First-principles data

1T-ZrS2 (space group P-3m1), electrons
functional: HSE06 + spin-orbit coupling
Seebeck coefficient (1e+18 cm⁻³ doping, 900 K): -760 uV/K
Seebeck coefficient (1e+19 cm⁻³ doping, 900 K): -562 uV/K
Seebeck coefficient (1e+20 cm⁻³ doping, 900 K): -365 uV/K
Seebeck coefficient (1e+21 cm⁻³ doping, 900 K): -180 uV/K

Al1 Li1 P2 S6 (space group C2/c, No. 15), 300 K
functional: r2SCAN+rVV10
median group velocity vg of the heat carriers in the direction of maximum thermal conductivity: 2.8 km/s
τ_median of heat carriers along the axis of largest κ: 8.3 ps